First-principles data

Q: What does DFT (r2SCAN) give for Sr3NiRu2O9 [C2/c]?
A: The mass per unit volume is 5.92 g/cc, the energy above the lowest-energy combination of other phases is 17 meV atom⁻¹ and the cohesive energy is 5.28 eV atom⁻¹.